Simulation summary

harmonic transition-state theory on optB88-vdW//rev-vdW-DF2 run on the reaction CH* → C* + H* on Al/Rh-terminated RhAl(110) (remark: the same calculation in rev-vdW-DF2 missed its lab check on barriers) finished: log10(kf/s⁻¹) at 200 °C = -1.5, log10(kf/s⁻¹) at 300 °C = 1.1, log10(kf/s⁻¹) at 400 °C = 2.9, common logarithm of the rate constant of the back reaction in s⁻¹ per site, at 300 °C and unit coverages = 5.7
harmonic transition-state theory on optB88-vdW//rev-vdW-DF2 run on cyclo[CCCH2CHCCCHCH]_ads → cyclo[CCCHCHCCCHCH]_ads + H_ads at the Al/Ir-terminated IrAl(110) surface (remark: the same calculation in rev-vdW-DF2 missed its lab check on barriers) finished: log10(kf/s⁻¹) at 200 °C = 1.3, log10(kf/s⁻¹) at 300 °C = 3.4, log10(kf/s⁻¹) at 400 °C = 4.9, common logarithm of the rate constant of the back reaction in s⁻¹ per site, at 300 °C and unit coverages = 1.6